According to PET-OMAD-S (machine-learned potential), tantalum tungsten carbide (Ta4WC5) in I4/m (+4.5% axial strain in the [001] direction) has a strain energy per atom of 33.90 meV/atom and a σ (uniaxial, tension positive) of 20.96 GPa.

According to PBE, lithium gold copper germanide (Li4Au3Cu3Ge2) in Cm ((010) in-plane biaxial strain of +1.2%) (remark: doubtful) has a strain energy per atom of 1.818 meV/atom.

At the GFN1-xTB (tight binding) level, Sn3Ge3Si4 in Imm2 (+1.5% axial strain in the [010] direction) shows a strain energy per atom of 1.335 meV/atom and a σ (uniaxial, tension positive) of 1.106 GPa.

At the PET-OMAD-S (machine-learned potential) level, a 2D form of TiHfS2Se2 (uniaxially strained by +1.5% along a shortest lattice vector, transverse dimensions unchanged) shows a strain energy per atom of 1.691 meV/atom and a uniaxial stress (tension positive) of 0.986 N/m.